Calculated properties

gas-phase dissociative ionization e⁻ + GaHMe → GaH + CH3⁺ + 2 e⁻; CCSD(T)//ωB97X-D3(BJ) (remark: not checked against measurements); thermodynamic threshold (T = 0 K) 11.22 eV
the gas-phase ion-pair formation e⁻ + SbS2 → SbS⁺ + S⁻ + e⁻; r2SCAN-D4//ωB97X-D3(BJ) (remark: not checked against measurements); thermodynamic threshold (T = 0 K) 8.40 eV
Fe(CO)4⁻ + NH3 channel of dissociative attachment to Fe(CO)4(NH3) in the gas phase; ωB97M-V//ωB97X-D3(BJ) (remark: not checked against measurements; the double hybrid and the other functionals disagree); thermodynamic threshold (T = 0 K) -1.05 eV
e + SiF3O → O + SiF3+ + 2e (dissociative ionization, gas phase); r2SCAN-D4//ωB97X-D3(BJ) (remark: not checked against measurements); thermodynamic threshold (T = 0 K) 14.18 eV
gas-phase electron-impact dissociative ionization C2F5Br + e⁻ → F⁺ + CF3CFBr + 2e⁻, parent molecule: bromopentafluoroethane; ωB97M-V//ωB97X-D3(BJ); thermodynamic threshold (T = 0 K) 22.40 eV
neutral loss of CO on electron ionization of gaseous RuBr2(CO)2 (products: RuBr2(CO)⁺ + CO + 2 e⁻); PBE0-D3(BJ)//ωB97X-D3(BJ) (remark: not checked against measurements; a ground state's spin is unsure); thermodynamic threshold (T = 0 K) 10.68 eV
gas-phase dissociative ionization e⁻ + PhCN → Ph⁺ + CN + 2 e⁻, parent molecule: benzonitrile; CCSD(T)//ωB97X-D3(BJ); thermodynamic threshold (T = 0 K) 13.97 eV
gas-phase dissociative electron attachment e⁻ + InCl3(NHMe2) → InCl2(NHMe2)⁻ + Cl; r2SCAN-D4//ωB97X-D3(BJ) (remark: not checked against measurements); thermodynamic threshold (T = 0 K) 1.42 eV
the gas-phase dissociative ionization e⁻ + Mn(MeCp)(CO)2 → Mn(CO)2⁺ + MeCp + 2 e⁻; B2GP-PLYP-D3(BJ)//ωB97X-D3(BJ) (remark: not checked against measurements; a ground state's spin is unsure; spin-contaminated); thermodynamic threshold (T = 0 K) 10.30 eV
gas-phase dissociative electron attachment e⁻ + MoCp2(NH2) → MoCp2 + NH2⁻; r2SCAN-D4//ωB97X-D3(BJ) (remark: not checked against measurements); thermodynamic threshold (T = 0 K) 1.77 eV
electron-impact ion-pair formation from gas-phase SiFBr giving SiF⁺ and Br⁻; B2GP-PLYP-D3(BJ)//ωB97X-D3(BJ) (remark: not checked against measurements); thermodynamic threshold (T = 0 K) 7.97 eV
gas-phase dissociative ionization e⁻ + SnCl3(OSiMe3) → SnCl3⁺ + OSiMe3 + 2 e⁻; r2SCAN-D4//ωB97X-D3(BJ) (remark: not checked against measurements); thermodynamic threshold (T = 0 K) 12.40 eV
the gas-phase dissociative electron attachment e⁻ + Me2SO2 → CH3SO2CH2⁻ + H, parent molecule: dimethyl sulfone; ωB97M-V//ωB97X-D3(BJ) (remark: not checked against measurements); thermodynamic threshold (T = 0 K) 2.29 eV
e + AlClI → Cl + AlI+ + 2e (dissociative ionization, gas phase); r2SCAN-D4//ωB97X-D3(BJ) (remark: not checked against measurements); thermodynamic threshold (T = 0 K) 11.91 eV
the gas-phase dissociative ionization e⁻ + Ru(MeCp) → Ru⁺ + MeCp + 2 e⁻; CCSD(T)//ωB97X-D3(BJ) (remark: not checked against measurements; a large triples correction; an atom's spin-orbit lowering may be too small); thermodynamic threshold (T = 0 K) 10.62 eV
gas-phase dissociative electron attachment e⁻ + CoCl2(PMe3) → CoCl(PMe3) + Cl⁻; ωB97M-V//ωB97X-D3(BJ) (remark: not checked against measurements); thermodynamic threshold (T = 0 K) -0.01 eV
e + GeF2Cl → F + GeFCl+ + 2e (dissociative ionization, gas phase); r2SCAN-D4//ωB97X-D3(BJ) (remark: not checked against measurements); thermodynamic threshold (T = 0 K) 13.81 eV
gas-phase dissociative ionization e⁻ + HfCl4(py) → HfCl4⁺ + pyridine + 2 e⁻, py: pyridine; B2GP-PLYP-D3(BJ)//ωB97X-D3(BJ) (remark: not checked against measurements); thermodynamic threshold (T = 0 K) 12.53 eV
gas-phase dissociative ionization e⁻ + PhCN → Ph + CN⁺ + 2 e⁻, parent molecule: benzonitrile; r2SCAN-D4//ωB97X-D3(BJ); thermodynamic threshold (T = 0 K) 19.49 eV
gas-phase dissociative electron attachment e⁻ + AsHMe → AsMe⁻ + H; ωB97M-V//ωB97X-D3(BJ) (remark: not checked against measurements); thermodynamic threshold (T = 0 K) 2.17 eV
gas-phase electron-impact dissociative ionization LuOCl + e⁻ → Cl⁺ + LuO + 2e⁻; CCSD(T)//ωB97X-D3(BJ) (remark: not checked against measurements); thermodynamic threshold (T = 0 K) 17.30 eV
gas-phase electron-impact dissociative ionization S(O)H2 + e⁻ → H⁺ + S(O)H + 2e⁻; PBE0-D3(BJ)//ωB97X-D3(BJ) (remark: not checked against measurements); thermodynamic threshold (T = 0 K) 15.93 eV
electron-impact ion-pair formation from gas-phase RuCl(NH2) giving Ru(NH2)⁺ and Cl⁻; PBE0-D3(BJ)//ωB97X-D3(BJ) (remark: not checked against measurements); thermodynamic threshold (T = 0 K) 7.86 eV
the gas-phase dissociative ionization e⁻ + CH3CF2 → CH3CF⁺ + F + 2 e⁻, parent molecule: 1,1-difluoroethyl radical; ωB97M-V//ωB97X-D3(BJ) (remark: not checked against measurements); thermodynamic threshold (T = 0 K) 13.54 eV